Within r²SCAN+rVV10, an unsupported (100) nanosheet comprising 6 cationic layers of orthorhombic Pca21-HfO2 (polar axis [001], H2O-covered surfaces (1 H2O/25 Å² each)) (remark: not checked against measurements; sensitive to the arrangement of H; the k-mesh can miss a band edge) is found to have an ionization energy averaged over both surfaces of 7.09 eV, an electron affinity referenced to the mean vacuum level of the two surfaces of 2.20 eV and a calculated VBM–CBM gap (counting any surface states) of 4.89 eV.